First-principles data

r2SCAN meta-GGA predicts that InMo(BO3)2 (C2/c) has a total magnetic moment per atom of 0.0 μ_B/atom.